First-principles data

According to r2SCAN meta-GGA, the (10-11) facet of hexagonal yttrium gallium antimonide Y10Ga3Sb3 (P-62m) (Y-terminated, with Y and Ga beneath) has a WF of 2.98 eV.
At the r2SCAN meta-GGA level, a dilute P impurity in tetragonal tantalum germanide Ta3Ge (I-4) (remark: it replaces Ge) shows a heat of solution ΔH_sol at the solubility limit of 0.09 eV and a solute relaxation volume of -4.3 Å³ per solute atom.
At the HSE06 hybrid DFT level, K on Zr's site in ZrO2 (P42/nmc) (remark: further charges may be stable) shows a (-/3-) transition level above the valence band of 1.35 eV and a (-/3-) transition level below the conduction band of 4.37 eV.
At the r2SCAN with HSE06 band edges level, the V_Sn defect in cubic Mg2Sn (remark: further charges may be stable) shows a (2+/+) double donor level above the valence band of 0.17 eV, a (2+/+) double donor level below the conduction band of 0.03 eV, a (+/0) donor level above the valence band of 0.19 eV and a (+/0) donor level below the conduction band of 0.01 eV.
At the r2SCAN+rVV10 with HSE06 band edges level, the Sb_Te defect in trigonal ScSiTe3 (P-31m) shows a zero-phonon line for hole capture in charge state -1 of 0.65 eV, a reorganization energy for hole capture by the q = -1 defect of 0.15 eV, a mean energy of the phonons coupled to hole capture by a centre of charge -1 of 25 meV, a lower bound on the Huang–Rhys factor S for hole capture in charge state -1 of 5.9, a classical hole capture barrier from the configuration coordinate diagram (initial charge -1) of 0.43 eV and a vertical emission energy for radiative hole capture by the -1 state of 0.50 eV.
At the r2SCAN meta-GGA level, the (10-10) facet of hexagonal yttrium cobalt phosphide Y2Co12P7 (P-6) (CoP-terminated, with Co beneath and, on the other side, Co-terminated, with P and Y beneath) shows a surface energy γ̄ (mean of top and bottom surfaces) of 1.85 J/m2 and an average tensile surface stress (τ_11 + τ_22)/2 of 1.2 N/m.
According to HSE06 hybrid DFT, the Mg_Si-O_i complex in beta-Si3N4 (remark: the host may rearrange around Mg_Si–O_i(-4); Mg_Si–O_i(-4) may not be converged; Mg_Si–O_i can rearrange into a lower defect) has a (2-/4-) transition level above the valence band of 3.49 eV and a (2-/4-) transition level below the conduction band of 2.29 eV.
At the HSE06 hybrid DFT level, the Si_i defect in andalusite (Al2SiO5) shows a (4+/2+) transition level above the valence band of 1.60 eV, a (4+/2+) transition level below the conduction band of 5.22 eV, a (2+/+) double donor level above the valence band of 4.71 eV, a (2+/+) double donor level below the conduction band of 2.12 eV, a (+/0) donor level above the valence band of 4.81 eV and a (+/0) donor level below the conduction band of 2.02 eV.
According to RPA+ on HSE06's orbitals, H migration by the interstitial mechanism in YOF (rhombohedral, charge +1) (remark: this method missed its lab check) has a migration barrier in the (0 0 1) plane of 0.44 eV.
At the r2SCAN+rVV10 with HSE06 band edges level, the Al_Zn defect in orthorhombic barium zinc antimonide Ba2ZnSb2 (Ibam) (growth conditions most conducive to defect formation) shows an E_form (E_F at midgap) of 0.14 eV.
According to r2SCAN meta-GGA, a disordered solid solution of Ca0.5Sr0.5SnO3 (Pnma) has an atomic volume of 12.8 Å³/atom.
According to r2SCAN with HSE06 band edges, the V_Ti defect in full-Heusler Fe2TiSi has a number of unpaired electrons per defect of charge +2 of 4, a number of unpaired electrons per defect of charge +1 of 1, a number of unpaired electrons per defect of charge 0 of 2, a number of unpaired electrons per defect of charge -1 of 1, a number of unpaired electrons per defect of charge -3 of 1 and a number of unpaired electrons per defect of charge -4 of 0.00.